Calculated properties

DFT (PBEsol) run on rhombohedral RuCo3Ni [R3m, no. 160] finished: crystal density = 10.04 g/cm³, mean nearest-neighbour distance = 2.458 angstrom, a = 2.524 angstrom, c-axis lattice parameter = 30.26 angstrom, avg. NN distance at the Ni site (12 neighbors) = 2.521 angstrom
MACE-MPA-0 (machine-learned potential) run on hexagonal CdNi5 [P-62m, no. 189] finished: elastic constant C44 = 56.29 GPa, Poisson's ratio (Voigt–Reuss–Hill average) = 0.323, polycrystalline longitudinal sound velocity = 4.627 km s⁻¹, polycrystalline shear wave velocity = 2.364 km s⁻¹, Θ_D (elastic) = 340.0 K
DFT (r2SCAN) run on hexagonal La3Ag3Si2Ge [P-62m, no. 189], lattice parameters set to Gd3Ag3Si2Ge values finished: elastic constant C33 = 189.2 GPa, elastic constant C44 = 75.57 GPa, Poisson's ratio (Voigt–Reuss–Hill average) = 0.325, polycrystalline longitudinal sound velocity = 4.820 km s⁻¹, polycrystalline shear wave velocity = 2.456 km s⁻¹, Θ_D (elastic) = 298.4 K
DFT (r2SCAN) run on hexagonal Ti4InSiC2 [P-6m2, no. 187] finished: volume per atom = 13.9 Å³ per atom
rVV10 run on C9H8BrNO2 [P-1], at 8 GPa finished: calculated minimum direct energy gap = 1.134 eV
PET-OMAD-S (machine-learned potential) run on rhombohedral KNaSr2Cl6 [R3, no. 146] finished: B_0 = 21 GPa
MS-PBEl run on trigonal ZrTi5C4 [P3m1, no. 156] finished: calculated E_gap = 0.00 eV
PET-OMAD-S+D3(BJ) (machine-learned potential) run on monoclinic ZrTeS4 [P2/m, no. 10] (remark: without LO-TO splitting) finished: highest phonon wavenumber at q = 0 (without LO–TO splitting) = 321 cm^-1
GW (G0W0 from HSE06) run on CO2 [Pbcn] finished: calculated E_gap = 11.01 eV
DFT (r2SCAN) run on cubic CaZn7O12 [Im-3, no. 204], +3% isotropic strain within the (001) plane finished: volume per atom = 10.5 Å³ per atom
DFT (r2SCAN) run on Sc2GeS4 [Fd-3m] finished: hole effective mass (harmonic mean over directions) = 0.444 m_e, modulus of rigidity (Hill average) = 9.16 GPa, Young's modulus (Voigt–Reuss–Hill average) = 26.20 GPa, elastic constant C11 = 80.38 GPa, elastic constant C12 = 54.07 GPa
r²SCAN+SOC run on CsRbF4 [I41/amd] (remark: doubtful) finished: m_e* = 3.84 m_e
hybrid DFT (HSE06) run on orthorhombic Y3Co3Sn [Cmcm, no. 63] (remark: doubtful: it includes the strain energy of another functional's geometry) finished: E_form = -0.28 eV atom⁻¹
r²SCAN+rVV10 run on hexagonal MgAu2Ga [P63/mmc, no. 194], +0.5% isotropic strain within the (11-20) plane finished: calculated E_gap = 0.00 eV
PBEsol+DMFT run on orthorhombic Co2Ti3Al3 [Pmmm, no. 47], lattice parameters set to Co2Cu3Al3 values finished: maximum long-time d-shell magnetic moment in the paramagnetic phase = 0.134 Bohr magnetons, highest instantaneous on-site magnetic moment of the d electrons = 1.651 Bohr magnetons, quasiparticle mass enhancement = 1.214
hybrid DFT (HSE06) run on orthorhombic TiRuSi [Pnma, no. 62], ε_[010] = -1%, uniaxial finished: E_strain = 0.937 meV/atom, tension-positive uniaxial stress = -1.953 GPa
hybrid DFT (HSE06) run on rhombohedral LiNaPb2Cl6 [R3, no. 146], R3 ordered phase, 38% dissimilar pairs finished: volume per atom = 27.8 Å³ per atom
revTPSS run on tetragonal V5Pd [P4/mmm, no. 123] finished: calculated E_gap = 0.00 eV
HISS run on monoclinic PdAg [P21/m, no. 11], lattice parameters set to AuAg values finished: DOS near E_F (about ±0.2 eV) = 0.205 states/eV per atom, Fermi-surface average of v_F = 9.403 10⁵ m/s
DFT (r2SCAN) run on cubic YbPt [Pm-3m, no. 221], -1.2% isotropic strain within the (111) plane finished: E_strain = 2.786 meV/atom, direction-averaged in-plane stress σ_ip (positive for tension) = -1.945 GPa
DFT (PBEsol) run on orthorhombic La2BiTe [Cmme, no. 67], -0.75% isotropic strain within the (001) plane finished: volume per atom = 33.7 Å³ per atom
hybrid DFT (HSE06) run on tetragonal Pb4HgO5 [I4/m, no. 87] finished: calculated E_gap = 1.69 eV
DFT (r2SCAN) run on tetragonal Cs2Lu2Bi2S [I4/mmm, no. 139], ε_[100] = +0.8%, uniaxial finished: volume per atom = 38.2 Å³ per atom
r²SCAN+D4 run on tetragonal sodium hydrogen selenide [P4/nmm, no. 129] finished: E_form = -0.68 eV atom⁻¹ [measured: NaHSe (phase not stated): formation enthalpy -27.8 kcal/mol (298 K)]